DFT results

Q: What does HSEsol give for ordered Mg0.5Hg0.25Zn0.25Se0.75S0.25 in Cm?
A: The average volume per atom is 24.6 Å^3/atom.